Within HSE06 ΔSCF on r²SCAN+rVV10 geometries, a surface Ga atom (bonded to 3 O, and to F of the adsorbate; 0.2 Å below the adsorbate-free surface's top heavy atom; one of 2 alike) beside reacted MoF6 (split into F4Mo (on Ga and O) and 2 × F (on Ga)) on clean (010) surface of β-Ga₂O₃ (coverage 0.73 per nm²) (remark: its lab check passed, but had no case like this; the surface is metastable, as it has a lower form; its calibration, in a metal, may not carry over; other products may be lower) is found to have an EB(Ga 2p3/2) (adsorbate-free surface E_vac = 0, calibrated to one experimental line) of 1123.48 eV. A surface Ga atom (bonded to 3 N, and to Cl of the adsorbate; level with the adsorbate-free surface's top heavy atom; one of 2 alike) beside intact adsorbed HfCl4 on bare (101̄0) face of GaN (coverage 1.01 per nm²) was studied in r²SCAN ΔSCF on r²SCAN+rVV10 geometries (remark: its lab check passed, but had no case like this; its calibration, in a metal, may not carry over), where its EB(Ga 2p3/2) (adsorbate-free surface E_vac = 0, calibrated to one experimental line) equals 1121.97 eV.